{"formula": "ordered Sn0.5Si2Ge1.5C", "sg": "Cm", "case": "uniaxially strained by +2% along [001]", "xc": "WC", "density of states within about 0.2 eV of the Fermi level [states/eV per atom]": 0.130}
{"formula": "ordered CdS0.875Se0.125", "sg": "P3m1", "case": "uniaxially strained by +4.5% along [1-100]", "xc": "HSE06+D3(BJ)", "calculated smallest direct gap [eV]": 1.720}
{"formula": "PtPd5Si3", "sg": "Amm2", "xc": "DFT-LDA", "remark": "doubtful: it includes the strain energy of another functional's geometry", "energy of formation [eV/atom]": -0.8}
{"formula": "CrFe4As2", "sg": "P42/mnm", "xc": "GGA-PBE", "volume [Å³/atom]": 13}
{"formula": "hexagonal nickel monotelluride", "xc": "LAK", "density of states within about 0.2 eV of the Fermi level [states/eV per atom]": 0.569, "mean Fermi velocity [10⁵ m/s]": 5.055}
{"formula": "HfMo3N4", "sg": "P2/m", "xc": "GGA-PBEsol", "density of states within about 0.2 eV of the Fermi level [states/eV per atom]": 0.438}
{"formula": "Fe4Co8ZnGe3", "sg": "R-3m", "xc": "GGA-PBE", "energy of formation [eV/atom]": -0.2}
{"formula": "CuAg7O4", "sg": "R-3m", "case": "under biaxial strain of +2% in the (10-10) plane, other dimensions fixed", "xc": "GGA-PBE", "mean distance to the nearest neighbour [Å]": 2.048, "shortest distance from Ag to its first shell of neighbours [Å]": 2.077, "longest distance from Ag to its first shell of neighbours [Å]": 2.166}
{"formula": "Mn2Fe2N", "sg": "Cmmm", "case": "uniaxially strained by -1.5% along [001]", "xc": "GGA-PBEsol", "lattice constant a [Å]": 5.679, "lattice constant b [Å]": 6.490, "lattice constant c [Å]": 2.712, "density [g/cm³]": 7.827, "mean distance to the nearest neighbour [Å]": 1.872, "shortest distance from Mn to its first shell of neighbours [Å]": 1.933}
{"formula": "ordered PbZnS1.5Se0.5", "sg": "P3m1", "xc": "GGA-PBEsol", "remark": "without LO-TO splitting", "top optical phonon [cm-1]": 307}
{"formula": "TiNbAlC", "sg": "P-3m1", "xc": "GGA-PBEsol", "density of states within about 0.2 eV of the Fermi level [states/eV per atom]": 0.305}
{"formula": "CdI2 (cadmium(II) iodide)", "case": "2D sheet", "xc": "r2SCAN+rVV10", "ionization energy [eV]": 6.6}
{"formula": "Cd2Zn2S3Se", "sg": "P3m1", "xc": "HSE06@PBE", "calculated smallest direct gap [eV]": 2.026}
{"formula": "Mg2HgSeTe2", "sg": "I-4m2", "case": "in the unit cell of Cd2HgSeTe2", "xc": "GGA-PBEsol", "remark": "without LO-TO splitting", "top optical phonon [cm-1]": 268}
{"formula": "Ti2CN", "sg": "P4/mmm", "case": "uniaxially strained by -1% along [100]", "xc": "GGA-PBE", "volume [Å³/atom]": 10}
{"formula": "Li2TlIn", "sg": "F-43m", "xc": "GGA-PBE", "remark": "without LO-TO splitting", "top optical phonon [cm-1]": 238}